Calculated properties

r²SCAN molecular dynamics predicts that one impact of a neutral 8 eV He atom on bare W(100) (incident along the normal, on a line that passes 1.86 Å from W at the top and 1.99 Å from W at the top, slab at 0 K, depths below the host's highest atom, negative above it) (remark: one trajectory, not a mean) has a potential energy change at 0.7 fs of 0.07 eV, a potential energy change at 4 fs of 0.22 eV, a potential energy change at 7.4 fs of 0.60 eV, a potential energy change at 10.9 fs of 1.38 eV, a potential energy change at 14.7 fs of 2.94 eV and a potential energy change at 19.3 fs of 5.20 eV. rev-vdW-DF2 predicts that the reaction cyclo[C(CH)CCHCHCH]* → cyclo[CCCHCHCH]* + CH* on Al/Sc-terminated Al3Sc(111) (remark: not checked against measurements) has a reaction energy with each species adsorbed separately of 0.12 eV.